DFT results

Calculations on Ca3Ni2Si2 (Pbcm) with r2SCAN yield a calculated bandgap of 0.0 eV.
Calculations on Zn2TeSe (P3m1) with GW (G0W0 from r²SCAN) yield a calculated bandgap of 1.9 eV. When ZnSe0.5Te0.5 (alloy, F-43m) is measured, the band gap is 2.3 eV.
Calculations on KPbMnCl6 (C2/c) with HSE06 yield a calculated bandgap of 1.7 eV.
Calculations on La3Ir2O (C2/c) with r2SCAN yield a calculated bandgap of 0.0 eV.